First-principles data

formula	symmetry	method	hyperbolic spectral bandwidth Δ(ħω) [eV]	average interband ε₂ between 800 and 2500 nm
Ca4IrIn	C2/c	r²SCAN	0.00	37
Fe4Co	I4/mmm	r²SCAN	0.00	20
triclinic Mg4In2Sn3	P-1, #2	r²SCAN	0.00	82
triclinic Ag5Al3	P1, #1	r²SCAN	0.00	40